When Au3Nb (P4/mmm) is calculated with DFT (r2SCAN), the interband ε2 (0.5 eV) is 76, the interband ε2 (0.75 eV) is 53, the interband ε2 (1 eV) is 35, the interband ε2 (1.25 eV) is 27, the interband ε2 (1.5 eV) is 23 and the interband ε2 (2 eV) is 17.

We ran DFT (r2SCAN) on CaPd2Bi2 (P21/m) and found that its interband ε2 (0.5 eV) is 68, its interband ε2 (0.75 eV) is 43, its interband ε2 (1 eV) is 28, its interband ε2 (1.25 eV) is 21, its interband ε2 (1.5 eV) is 16 and its interband ε2 (2 eV) is 11.

We ran DFT (r2SCAN) on Sr2Mg4AlSn3 (P-4m2) and found that its interband ε2 (3 eV) is 24 and its interband ε2 (5 eV) is 4.3.

We ran DFT (r2SCAN) on Pt3Pa (P6_3/mmc) and found that its interband ε2 (0.5 eV) is 12, its interband ε2 (0.75 eV) is 15, its interband ε2 (1 eV) is 15, its interband ε2 (1.25 eV) is 22, its interband ε2 (1.5 eV) is 27 and its interband ε2 (2 eV) is 19.

When AlPt8La3 (R3m) is calculated with DFT (r2SCAN), the interband ε2 (3 eV) is 16 and the interband ε2 (5 eV) is 9.0.

We ran DFT (r2SCAN) on Ga3InZn4Sr2 (P-4m2) and found that its interband ε2 (3 eV) is 16 and its interband ε2 (5 eV) is 4.5.

When In3ZnZr2 (Cmmm) is calculated with DFT (r2SCAN), the interband ε2 (0.5 eV) is 30, the interband ε2 (0.75 eV) is 22, the interband ε2 (1 eV) is 22, the interband ε2 (1.25 eV) is 23, the interband ε2 (1.5 eV) is 23 and the interband ε2 (2 eV) is 20.

We ran DFT (r2SCAN) on Y2Pd3Au3 (R32) and found that its interband ε2 (3 eV) is 12 and its interband ε2 (5 eV) is 8.7.

When DyNiGa4 (Cmcm) is calculated with DFT (r2SCAN), the interband ε2 (3 eV) is 18 and the interband ε2 (5 eV) is 8.0.

When W5Ta4 (P-3m1) is calculated with DFT (r2SCAN), the interband ε2 (3 eV) is 18 and the interband ε2 (5 eV) is 18.

We ran DFT (r2SCAN) on Y3As2S (Immm) and found that its interband ε2 (3 eV) is 7.6 and its interband ε2 (5 eV) is 8.5.

We ran DFT (r2SCAN) on PdBaGe2 (R-3m) and found that its interband ε2 (0.5 eV) is 17, its interband ε2 (0.75 eV) is 18, its interband ε2 (1 eV) is 23, its interband ε2 (1.25 eV) is 19, its interband ε2 (1.5 eV) is 17 and its interband ε2 (2 eV) is 12.

When In3AgPd4Ba2 (P-4m2) is calculated with DFT (r2SCAN), the interband ε2 (0.5 eV) is 55, the interband ε2 (0.75 eV) is 48, the interband ε2 (1 eV) is 34, the interband ε2 (1.25 eV) is 23, the interband ε2 (1.5 eV) is 17 and the interband ε2 (2 eV) is 10.

When SmTl (Pm-3m) is calculated with DFT (r2SCAN), the interband ε2 (3 eV) is 9.5 and the interband ε2 (5 eV) is 9.1.

We ran DFT (r2SCAN) on Ir2EuB2 (Fddd) and found that its interband ε2 (3 eV) is 15 and its interband ε2 (5 eV) is 6.6.

When CrMoTa4 (P4/mmm) is calculated with DFT (r2SCAN), the interband ε2 (0.5 eV) is 83, the interband ε2 (0.75 eV) is 36, the interband ε2 (1 eV) is 28, the interband ε2 (1.25 eV) is 25, the interband ε2 (1.5 eV) is 22 and the interband ε2 (2 eV) is 23.

We ran r2SCAN+rVV10 on Ta2NiSe6 (C2/m) and found that its interband ε2 (0.5 eV) is 9.5, its interband ε2 (0.75 eV) is 6.2, its interband ε2 (1 eV) is 3.4, its interband ε2 (1.25 eV) is 5.9, its interband ε2 (1.5 eV) is 5.8 and its interband ε2 (2 eV) is 9.3.

When NpRu2 (Fd-3m) is calculated with DFT (r2SCAN), the interband ε2 (3 eV) is 22 and the interband ε2 (5 eV) is 11.

When Al2Au4La3 (C2/m) is calculated with DFT (r2SCAN), the interband ε2 (0.5 eV) is 72, the interband ε2 (0.75 eV) is 54, the interband ε2 (1 eV) is 37, the interband ε2 (1.25 eV) is 31, the interband ε2 (1.5 eV) is 24 and the interband ε2 (2 eV) is 15.

We ran DFT (r2SCAN) on Zn3AuLa4 (P4/mmm) and found that its interband ε2 (3 eV) is 7.0 and its interband ε2 (5 eV) is 7.8.

When Sc4Pt3In (P4/mmm) is calculated with DFT (r2SCAN), the interband ε2 (3 eV) is 6.3 and the interband ε2 (5 eV) is 15.

When CaLaZn2Si2 (P-3m1) is calculated with DFT (r2SCAN), the interband ε2 (0.5 eV) is 7.3, the interband ε2 (0.75 eV) is 10, the interband ε2 (1 eV) is 12, the interband ε2 (1.25 eV) is 17, the interband ε2 (1.5 eV) is 16 and the interband ε2 (2 eV) is 21.

We ran r2SCAN+rVV10 on La4SiTe2Se (P2/m) and found that its interband ε2 (3 eV) is 6.2 and its interband ε2 (5 eV) is 9.0.

We ran DFT (r2SCAN) on Hf2O (Pnnm) and found that its interband ε2 (3 eV) is 11 and its interband ε2 (5 eV) is 9.6.